| Compound | Space group | Method | Remark | Formation energy from the elements [eV/atom] |
|---|---|---|---|---|
| CoMn7La4Ge4 | R3m | r2SCAN meta-GGA | doubtful: it includes the strain energy of another functional's geometry | -0.01 |
| Sn2ZrPb3O9 | Amm2 | MACE-MPA-0 (machine-learned potential) | - | -1.89 |
| WGeSi | Cmcm | rSCAN | doubtful: it includes the strain energy of another functional's geometry | -0.06 |
| K3Cl2Br | Immm | DFT (PBE) | - | -1.95 |
| MnVC | I-4m2 | PW91 | doubtful: it includes the strain energy of another functional's geometry | -0.20 |
| Cd2Mg2SSeTe2 | Pmm2 | DFT (PBEsol) | - | -0.75 |
| ScLiS2 | R-3m | DFT (PBE) | - | -1.80 |
| Zn4S3Te | Amm2 | RPBE | doubtful: it includes the strain energy of another functional's geometry | -0.62 |